We ran HISS on Cs2PbSbH (010) (space group #11) (9.3 Å thin film) and found that its electron affinity is 2.5 eV.
We ran MGGAC on a 2D sheet of Cu2SnCl6 (space group #148) (2-layer) (remark: doubtful: the run may have ended in a false, metastable or unconverged electronic or spin state) and found that its electron affinity is 4.6 eV.
When the (100) surface of GeSc2Te4 (space group I-4m2) (8.8 Å film) is calculated with DFT-r2SCAN, the electron affinity is 4.1 eV.
When YSc4N5 (100) (space group #87) (7.2 Å thin film) is calculated with DFT-PBEsol, the electron affinity is 2.9 eV.
We ran DFT-r2SCAN on a (11-20) film of Y2AsSb (about 8 Å thick (on the ordered crystal's own axes)) and found that its electron affinity is 3.9 eV.
When CsVSe2 (001) (space group #15) (8.0 Å thin film) is calculated with DFT-r2SCAN, the electron affinity is 3.8 eV.
We ran DFT-PBEsol on CsAgSnCl6 (11-20) (space group #149) (13.6 Å thin film) and found that its electron affinity is 4.7 eV.
We ran DFT-HSE06 on FrCdI3 (001) (space group #12) (12.2 Å thin film) and found that its electron affinity is 2.5 eV.
We ran DFT-PBEsol on Li2Nb2Se3S (11-20) (space group #156) (5.2 Å thin film) and found that its electron affinity is 4.5 eV.
We ran DFT-HSE06 on the (100) surface of Ba2CuGe2O7 (space group P-421m) (4.2 Å film) and found that its electron affinity is 2.6 eV.
When Cl at the F position (2-fold site) in a sheet of PtOF2 (1 out of 16) is calculated with DFT-HSE06 (remark: doubtful), the electron affinity is 7.4 eV.
We ran rMGGAC on a 2D sheet of AcPtI and found that its electron affinity is 3.9 eV.
When Pb2CdS3 (001) (space group #63) (8.7 Å thin film) is calculated with DFT-r2SCAN, the electron affinity is 3.3 eV.
We ran DFT-r2SCAN on the (100) surface of RbNa2SbO4 (space group I-42m) (8.9 Å film) and found that its electron affinity is 3.4 eV.
We ran DFT-PBEsol on Ca2CdSb2 (010) (space group #62) (9.2 Å thin film) and found that its electron affinity is 3.4 eV.
When RbIn4I5 (110) (space group #87) (7.7 Å thin film) is calculated with r²SCAN+SOC, the electron affinity is 2.7 eV.
We ran HLE16 on HgZnSe2 (110) (space group #122) (8.3 Å thin film) and found that its electron affinity is 5.2 eV.
When a 2D sheet of PtTeCl2 (space group #2) (1-layer-thick film) is calculated with rev-vdW-DF2, the electron affinity is 5.4 eV.
We ran DFT-r2SCAN on CaFeO2Cl (100) (space group #12) (14.1 Å thin film) (remark: not the ground state) and found that its electron affinity is 5.1 eV.
We ran HISS+SOC on a 2D sheet of ZrSn2S6 (space group #162) (3-layer) and found that its electron affinity is 5.7 eV.
When Ta2VO6 (010) (space group #12) (3.7 Å thin film) is calculated with rev-vdW-DF2+U+SOC, the electron affinity is 4.0 eV.
We ran optB86b-vdW on a 2D sheet of Ag2WSe4 (space group #121) (2-layer) and found that its electron affinity is 4.2 eV.
We ran DFT-HSE06 on a (11-20)-oriented film of ScCuO2 (roughly 10 Å in thickness, outermost Sc sites occupied by In) and found that its electron affinity is 3.0 eV.
When the (010) surface of ZnTiN2 (zinc titanium nitride) (space group #33) (9.7 Å thin film) is calculated with DFT-PBEsol, the electron affinity is 2.7 eV.